Calculated properties

| Crystal | Symmetry | Case | Functional | Theoretical gap between the highest occupied and lowest unoccupied levels [eV] |
|---|---|---|---|---|
| ordered In0.25Ga0.75Sb | R3m | neutral antimony vacancy (site 8 of 8), 48-atom host supercell | DFT-LDA | 0.000 |